DFT results

[TASK] a-La2O3/a-SiO2 interface with a nearby oxygen vacancy, in the amorphous La2O3, 6.1 Å away from interface 1 (remark: one site in one model; includes a wider rearrangement of the stack; the same calculation in HSE06 missed its lab check): +1/-1 trap level above the valence band edge of amorphous La2O3 = 3.76 eV, 0/-1 trap level above the valence band edge of amorphous La2O3 = 3.48 eV